First-principles data

HSE06 predicts that Th₂CuAgAs₂O₂ (space group #115) (remark: doubtful: it includes the strain energy of another functional's geometry) has an enthalpy of formation of -2.0 eV/atom.